Calculated properties

DFT-PBEsol predicts that a (110)-cut slab of V-Mo-Pd compound V<sub>2</sub>MoPd (ca. 11 Å thick) has a work function Φ of 4.7 eV. MS-B86bl predicts that the (010) facet of Ca-Pd-Au compound Ca<sub>3</sub>Pd<sub>2</sub>Au (Cmmm) (22.2-Å-thick slab) has a work function Φ of 2.6 eV. WC gives a neutral vacancy on the As sublattice in a sheet of Te<sub>2</sub>As<sub>2</sub>Se (supercell of 60 atoms) (remark: doubtful: the cells may differ in a second way, such as a distortion that only some of them made, so their differences needn't come from the stated change) a work function Φ of 4.9 eV. DFT (r2SCAN) gives a (110) film of LiNi2Si (about 10 Å thick, with Cu for the outermost Li) a work function Φ of 5.0 eV. DFT (r2SCAN) gives a (100)-cut slab of Y-Hf-Ga compound Y<sub>2</sub>HfGa<sub>2</sub> (slab thickness of about 14 Å, indexed in the ordered cell, Ga atoms nearest the surface replaced with Pb) a work function Φ of 3.4 eV. r2SCAN+SOC predicts that the (10-11) facet of Ir-Rh compound Ir<sub>4</sub>Rh (R-3m) (4.7-Å-thick slab) has a work function Φ of 5.4 eV. HSEsol+SOC gives the (100) surface plane of Cu2AuMg (I4/mmm) (5.8 Å thick film) (remark: doubtful: the k-mesh, or the interpolation on it, may be too coarse) a work function Φ of 4.2 eV. hybrid DFT (HSE06) predicts that the (10-10) surface of LaRhIn (P-62m) (19.6 Å film) has a work function Φ of 2.8 eV. DFT (r2SCAN) predicts that the (110) facet of Mg-Hf-Ir compound MgHfIr<sub>2</sub> (P4/mmm) (6.8-Å-thick slab) (remark: doubtful) has a work function Φ of 4.6 eV. BEEF-vdW gives a (10-10)-cut slab of Au-Ga compound AuGa (thickness ≈ 10 Å, Si substituted for the outermost Ga) a work function Φ of 4.9 eV. DFT (r2SCAN) gives the (100) facet of Ca-Rh-Al compound CaRh<sub>2</sub>Al<sub>2</sub> (P4/mbm) (7.4-Å-thick slab) a work function Φ of 4.4 eV. DFT (r2SCAN) predicts that CaMn<sub>2</sub>NP(100) (Cmcm) (3.6-Å-thick slab) has a work function Φ of 3.2 eV. MS1 gives rhombohedral Ni<sub>3</sub>Se<sub>2</sub>(10-10) (8.6-Å-thick slab) a work function Φ of 4.8 eV. hybrid DFT (HSE06) predicts that La<sub>2</sub>Co<sub>2</sub>Ge<sub>2</sub>N(010) (C2/m) (7.9-Å-thick slab) has a work function Φ of 3.8 eV. DFT-PBEsol predicts that the (001) facet of Mn-Pt-Ni compound Mn<sub>2</sub>Pt<sub>6</sub>Ni (Fmmm) (17.4-Å-thick slab) (remark: not the ground state) has a work function Φ of 5.3 eV. DFT-PBEsol gives the (11-20) facet of Zr<sub>3</sub>O (zirconium oxide) (P6<sub>3</sub>22) (8.4-Å-thick slab) a work function Φ of 3.4 eV. DFT-PBEsol predicts that the (010) facet of AgSnMnTe<sub>3</sub> (silver tin manganese telluride) (P2<sub>1</sub>/m) (8.1-Å-thick slab) has a work function Φ of 4.8 eV. r2SCAN+D3(BJ)-ATM gives the (100) facet of La<sub>2</sub>Pd<sub>2</sub>Ge (lanthanum palladium germanide) (P4/mbm) (11.3-Å-thick slab) a work function Φ of 2.7 eV. hybrid DFT (HSE06) predicts that a (110)-cut slab of Zr<sub>3</sub>RhN (zirconium rhodium nitride) (slab thickness of about 9 Å, indexed in the ordered cell, Zr atoms nearest the surface replaced with Ti) has a work function Φ of 3.5 eV. DFT-PBEsol gives the (001) surface of GdScGe (I4/mmm) (15.5 Å film) a work function Φ of 2.7 eV. DFT (LDA) predicts that the (001) facet of Ti-Ga compound TiGa (I4<sub>1</sub>/amd) (4.8-Å-thick slab) has a work function Φ of 4.2 eV. HSE03 gives the (110) facet of Ti-Ir-Cu compound Ti<sub>4</sub>IrCu (P4/mmm) (6.4-Å-thick slab) a work function Φ of 4.0 eV. TM gives the (100) facet of Y-Rh-Au compound Y<sub>2</sub>Rh<sub>2</sub>Au (P4/mbm) (10.7-Å-thick slab) a work function Φ of 3.3 eV. HISS predicts that the (110) facet of Ir-Pd-Ga compound Ir<sub>2</sub>PdGa<sub>3</sub> (P4/mmm) (8.2-Å-thick slab) has a work function Φ of 5.0 eV. r2SCAN+rVV10 predicts that the (010) surface of MgLa2Co2 (Immm) (11.4 Å film) has a work function Φ of 3.4 eV. DFT (LDA) gives the (100) surface of La2Au2Ga (P4/mbm) (15.7 Å film) a work function Φ of 3.4 eV. DFT-PBEsol predicts that the (010) facet of W-Ru-Al compound WRu<sub>6</sub>Al<sub>5</sub> (Cmmm) (19.0-Å-thick slab) has a work function Φ of 4.7 eV. hybrid DFT (HSE06) gives the (100) facet of Pd-Cu compound Pd<sub>3</sub>Cu<sub>7</sub> (C2/m) (12.9-Å-thick slab) a work function Φ of 4.3 eV. DFT-PBEsol predicts that the (110) surface of Nb5W4Mo (P4/mmm) (9.1 Å film) has a work function Φ of 4.6 eV. DFT (r2SCAN) gives the (110) facet of Sc-Ti-Cu-Al compound ScTiCu<sub>4</sub>Al<sub>2</sub> (I4<sub>1</sub>/amd) (10.7-Å-thick slab) a work function Φ of 4.2 eV. DFT (r2SCAN) predicts that Sc<sub>3</sub>As<sub>2</sub>S(10-10) (P-3m1) (9.8-Å-thick slab) has a work function Φ of 3.9 eV. hybrid DFT (HSE06) gives the (100) facet of Mg-Sc-Sn compound Mg<sub>2</sub>ScSn<sub>3</sub> (Cmmm) (6.7-Å-thick slab) a work function Φ of 4.1 eV.